Calculated properties

DFT-r2SCAN run on L21 AlMnRh₂ finished: bulk modulus = 198 GPa
DFT-PBEsol run on Ni₂DyP₂ in I4/mmm finished: volume = 13.6 Å³/atom